Compound; Symmetry; System; lab value; Method; Remark; Result
Sc₂S₂Te; Immm, no. 71; -; -; GGA-PBEsol; -; "isotropic shear modulus μ (Hill approximation) 32.16 GPa; Young's modulus E in the Hill approximation 80.28 GPa; Poisson's ratio νH in the Hill approximation 0.248; vL (polycrystal) 4.982 km/s; transverse acoustic velocity vT in polycrystalline form 2.883 km/s"
HfZrCuAgSn₄; Pmm2, no. 25; -; -; GGA-PBEsol; -; density of states N(E) averaged over approximately EF ± 0.2 eV 0.476 states/eV per atom
β-GaSe; P63/mmc; -; GaSe (phase not stated): refractive index 2.94 (at 589 nm); r²SCAN+D3(BJ); -; "threshold energy for strong absorption (10 per micrometer) 3.143 eV; reflectance at 589 nm 24.75 %; refractive index at 589 nm 2.979; extinction coefficient at 589 nm 0.050; refractive index at 193 nm 1.856; extinction coefficient at 193 nm 2.021"
Ti₅Cu₃Pt₂; P3m1, no. 156; -; -; PET-OMat-S (machine-learned potential); -; "isotropic shear modulus μ (Hill approximation) 30.09 GPa; Young's modulus E in the Hill approximation 83.73 GPa; elastic constant C11 150.6 GPa; elastic constant C12 115.0 GPa; elastic constant C13 100.8 GPa; elastic constant C33 237.7 GPa"
Sc₂O₃; C2/m, no. 12; -; Sc2O3 (cubic, Ia-3): band gap 6.0 eV; TPSS; -; computed Eg 4.05 eV
La₃RuSn; Pm3̄m, no. 221; under 2 GPa; -; r²SCAN; -; "cell length a 5.372 Å; ρ 6.816 g/cc; mean distance to the closest neighbouring atom 2.909 Å; shortest Ru–X distance (X in the first shell) 2.686 Å; longest Ru bond length in the first coordination shell 2.686 Å; volumetric strain -3.246 %"
Hf₂SnSe₆; P3̄1m, no. 162; -; -; r²SCAN+D3(BJ); -; B0 32 GPa
Co2Pt3Ni2; I4mm; +2.4% uniaxial strain along [110]; -; GGA-PBEsol; -; net magnetization 0.85 μB/atom
TaNb₂Mo₈; C2/m, no. 12; +2% equibiaxial strain in (001); -; LDA; -; density of states N(E) averaged over approximately EF ± 0.4 eV 0.552 states/eV per atom
Zr₄Co₄AlSn; C2/m, no. 12; -; -; GGA-PBEsol; -; ΔHf -0.47 eV per atom
Ni3Au3Sn2; Pm; -; -; r²SCAN; -; volume 15.7 Å^3/atom
Pb₆S₂SeTe₃; Pmmm, no. 47; -0.75% equibiaxial strain in (001); -; r²SCAN; -; "E_strain 1.042 meV atom⁻¹; average in-plane normal stress (+ tensile, − compressive) -0.715 GPa"
V₂CoGa; Immm, no. 71; -; -; WC; -; "density of states N(E) averaged over approximately EF ± 0.2 eV 0.929 states/eV per atom; avg. Fermi velocity vF 2.484 10⁵ m/s"
MgMoN₂; P6₃/mmc, no. 194; +1.5% equibiaxial strain in (0001); -; GGA-PBEsol; -; conduction-band effective mass 0.57 mₑ
Sc2MnTiO6; R3; -; -; PET-OMat-S (machine-learned potential); -; "elastic constant C44 64.66 GPa; Poisson's ratio νH in the Hill approximation 0.310; vL (polycrystal) 7.742 km/s; transverse acoustic velocity vT in polycrystalline form 4.060 km/s; Debye temperature from elastic constants 597.1 K"
IrAgCu2; P2/m; -; -; r²SCAN; doubtful: it includes the strain energy of another functional's geometry; ΔHf 0.23 eV per atom